Calculated properties

Task: estimate the DFT (r2SCAN) result for a CsCl-type NiAl bicrystal with S-for-Al substitution at its Σ5 (210)[001] symmetric tilt boundary (with 2.73 solute atoms per square nanometre).
Answer: shortest S–Ni interatomic distance 2.21 Å, net Bader charge of the S solute atom -0.81 e and expansion normal to the boundary relative to the clean boundary -0.03 Å